Calculated properties

| formula | space group | system | method | remark | result |
|---|---|---|---|---|---|
| zinc-blende GeSi | F-43m | Se on Ge's site | DD-RSH-CAM | - | no-phonon line energy for electron trapping by the defect in charge state +2 0.65 eV |
| surface reaction SiH₂CH₃* → SiHCH₃* + H* on the Si-terminated IrSi(011) surface (axes b < a < c) | - | - | r²SCAN+rVV10//rev-vdW-DF2 | not checked against measurements | reaction energy at infinite separation of the adsorbed species -0.36 eV |
| β-Si₃N₄(0001) surface with 6.0 NH₂/nm² and 6.0 NH/nm² | - | reaction N-H* + AlMe2Cl → N-AlMeCl* + CH4 (first ligand exchange), 1.50 nm² cell | r²SCAN+rVV10 | not checked against measurements | adsorption energy prior to reaction, negative for binding -1.78 eV; energy of the separated products relative to the separated reactants -1.37 eV; ΔE_rxn from the separated reactants to the separated products, at the most favourable site found -2.21 eV; energy of the adsorbed products relative to the separated reactants, before desorption -1.54 eV; energy required to desorb the gaseous product 0.17 eV |
| gaseous La(OMe)2 | - | name: dimethoxolanthanum | binary-encounter-Bethe (BEB) theory on Hartree-Fock orbitals with an ωB97M-V threshold | not checked against measurements; Hartree-Fock's electronic state may differ from DFT's | 50 eV total electron ionisation (EI) cross-section 14.4 Å²; 70 eV total electron ionisation (EI) cross-section 15.0 Å²; 100 eV total electron ionisation (EI) cross-section 14.5 Å²; 200 eV total electron ionisation (EI) cross-section 11.5 Å²; 500 eV total electron ionisation (EI) cross-section 6.76 Å²; 1000 eV total electron ionisation (EI) cross-section 4.11 Å² |
| amorphous InGaZnO4 of low density (4.75 g/cm³) | - | O atom (bonded to 2 In, 1 Ga and 1 Zn; 3.92 Å from the defect) at interstitial H (charge -1; as a hydroxyl; nearest metals In at 2.5 Å, Zn at 2.6 Å, In at 2.8 Å, Zn at 2.8 Å and Zn at 2.8 Å) | DFT (r2SCAN) | not checked against measurements; a learned potential made the glass; metals trap two of the electrons, and in HSE06 such forms are almost never as stable as charge +1; includes a lasting rearrangement of the glass; without the cell's charged background, about 0.2 eV higher per unit of positive charge; with the core hole its sign may differ | initial-state oxygen 1s core-electron binding energy minus its mean value in the film without defects -0.52 eV; O 1s BE shift (initial state only, same atom, defective minus pristine) -0.47 eV |
| bare RuAl(110) | - | surface Ru atom (bonded to H, 6 Al and 4 Ru, and to C of the adsorbate; 0.1 Å above the adsorbate-free surface's top heavy atom; one of 2 alike) beside reacted InMe3 (split into CH3In (on Al and Ru) and 2 × CH3 (on Al and Ru)), coverage 1.00 per nm² | PBEsol ΔSCF on r²SCAN+rVV10 geometries | its lab check passed, but had no case like this; other products may be lower | XPS chemical shift of Ru 3d5/2 from the substrate component 0.12 eV |
| adsorbed H₂ on CH₃-terminated amorphous SiO₂, with 4.1 CH₃ per nm² bonded to surface Si | - | coverage 0.69 per nm², intact | r²SCAN+rVV10 | one small patch, and a learned potential made the glass | energy cost of deforming the surface to its adsorbed geometry 0.00 eV; deformation energy of the adsorbate 0.00 eV; adsorbate-slab interaction energy, excluding deformation energies -0.09 eV; E_ads,nl (nonlocal dispersion part of the adsorption energy) -0.07 eV; adsorption-induced change in zero-point energy 0.06 eV; largest harmonic wavenumber of the adsorbed species 4380 cm^-1 |
| adsorbate-free α-Al₂O₃(0001) | - | etch step *Al + *OH + HF(g) → *Al-F + H2O(g) (HF turning OH into H2O; once the site has reacted with 1 HF), 1.37 nm² cell | HSE06-D3(BJ)//r²SCAN+rVV10 | not checked against measurements; a barrierless path may exist; a better way to the gas may need less; a higher saddle may lie on the way; a lower path may exist; a surface atom is also pulled from its site; the saddle covers only a later part of the step | overall activation barrier including product desorption (maximum energy increase from any state to a subsequent one) 2.35 eV |